First-principles data

| Compound | Symmetry | Case | Theory | Remark | Result |
|---|---|---|---|---|---|
| V2MoTe6 | C2/m, no. 12 | - | rMS-RPBEl | doubtful | electronic DOS in a window of about ±0.2 eV centered on the Fermi energy 0.364 states/eV per atom |
| CaMgHg2Al2 | P-3m1, no. 164 | - | r2SCAN | - | electronic DOS in a window of about ±0.2 eV centered on the Fermi energy 0.297 states/eV per atom |
| Ir2Rh3Ag | P3m1, no. 156 | [0001] axis strained uniaxially by -0.75% | SCAN | - | electronic DOS in a window of about ±0.2 eV centered on the Fermi energy 1.157 states/eV per atom |
| Au4B | R-3m | - | PBEsol | - | electronic DOS in a window of about ±0.2 eV centered on the Fermi energy 0.338 states/eV per atom |
| Nb2CrRh | P4/mmm, no. 123 | - | mTASK | - | electronic DOS in a window of about ±0.2 eV centered on the Fermi energy 0.671 states/eV per atom; avg. Fermi velocity v_F 4.181 10⁵ m/s |
| Ba2PdAu3Ga4 | P-4m2, no. 115 | - | MS1 | - | electronic DOS in a window of about ±0.2 eV centered on the Fermi energy 0.488 states/eV per atom |
| ordered LaCo2In0.5Ga1.5 | P-4m2, no. 115 | - | PBEsol | - | electronic DOS in a window of about ±0.2 eV centered on the Fermi energy 0.643 states/eV per atom |
| ZrNiAs | Cmcm, no. 63 | -0.8% (001) biaxial strain | r2SCAN+D3(BJ) | - | electronic DOS in a window of about ±0.2 eV centered on the Fermi energy 0.675 states/eV per atom; energy difference ΔE with respect to the unstrained lattice 1.389 meV per atom; half-trace of the in-plane stress tensor (compression negative) -1.550 GPa |
| IrGe | Pnma, no. 62 | - | HSE12 | - | electronic DOS in a window of about ±0.2 eV centered on the Fermi energy 0.372 states/eV per atom |
| MnFe4Co2Pt | I4/mmm, no. 139 | - | rVV10 | - | electronic DOS in a window of about ±0.2 eV centered on the Fermi energy 0.816 states/eV per atom; degree of spin polarisation around E_F -38.86 %; highest spin magnetic moment among all atomic sites 2.791 μB; orbital contribution to the magnetic moment of the most magnetic element 0.065 μB |
| RhIn2 | Fm-3m | - | LDA+SOC | - | electronic DOS in a window of about ±0.2 eV centered on the Fermi energy 0.529 states/eV per atom |
| In2Al2NAs3 | Pmm2 | -1% uniaxial strain along [001] | PBEsol | - | electronic DOS in a window of about ±0.2 eV centered on the Fermi energy 0.030 states/eV per atom; energy difference ΔE with respect to the unstrained lattice 0.342 meV per atom; uniaxial normal stress (compression negative) -0.498 GPa |
| MgTiRh4Zn2 | P4/mmm, no. 123 | applied [100]–[001] shear of +1.2% | PBEsol | - | electronic DOS in a window of about ±0.2 eV centered on the Fermi energy 0.379 states/eV per atom; energy difference ΔE with respect to the unstrained lattice 0.638 meV per atom; shear stress τ 1.237 GPa |
| Ba2SrRhSe6 | Fm-3m, no. 225 | - | PBEsol+SOC | - | electronic DOS in a window of about ±0.2 eV centered on the Fermi energy 1.237 states/eV per atom; highest spin magnetic moment among all atomic sites 0.046 μB |
| WIrCoCu | F-43m, no. 216 | - | PBEsol+SOC | doubtful | electronic DOS in a window of about ±0.2 eV centered on the Fermi energy 0.634 states/eV per atom; highest spin magnetic moment among all atomic sites 0.897 μB |
| W4Ni | I4/m, no. 87 | - | r2SCAN | doubtful: the average over energy may be far from the value at the Fermi level itself, and can even change the other way | electronic DOS in a window of about ±0.2 eV centered on the Fermi energy 0.787 states/eV per atom |
| Ta2Ir5Co | Amm2, no. 38 | - | HSE06 | - | electronic DOS in a window of about ±0.2 eV centered on the Fermi energy 0.260 states/eV per atom |
| PbCd4Se5 | I4/mmm | - | PBEsol | - | electronic DOS in a window of about ±0.2 eV centered on the Fermi energy 0.138 states/eV per atom |
| CsGaCl3 | Pm-3m, no. 221 | initial structure: P1 | r2SCAN | - | electronic DOS in a window of about ±0.2 eV centered on the Fermi energy 0.165 states/eV per atom; G_H 16.27 GPa; Hill-averaged Young's modulus 42.25 GPa; elastic stiffness c11 53.33 GPa; elastic stiffness c12 25.66 GPa; elastic stiffness c44 18.13 GPa |
| Y2Re2CSi2 | C2/m | at 9 GPa | PBEsol | - | electronic DOS in a window of about ±0.2 eV centered on the Fermi energy 0.514 states/eV per atom |
| V2OF5 | C2, no. 5 | -2.4% (001) biaxial strain | r2SCAN | doubtful: the run may have ended in a false, metastable or unconverged electronic or spin state | electronic DOS in a window of about ±0.2 eV centered on the Fermi energy 0.427 states/eV per atom; energy difference ΔE with respect to the unstrained lattice 2.830 meV per atom |
| WPd3Cu2 | P4/mmm, no. 123 | -2% (001) biaxial strain | HSE06 | - | electronic DOS in a window of about ±0.2 eV centered on the Fermi energy 0.416 states/eV per atom |
| Hf4BC3 | Pm-3m | +0.8% uniaxial strain along [111] | LDA (VWN) | - | electronic DOS in a window of about ±0.2 eV centered on the Fermi energy 0.268 states/eV per atom |
| Fe3Co2Zn3 | R3m, no. 160 | P = 3 GPa | r2SCAN | - | electronic DOS in a window of about ±0.2 eV centered on the Fermi energy 0.752 states/eV per atom; degree of spin polarisation around E_F -57.87 %; highest spin magnetic moment among all atomic sites 2.743 μB |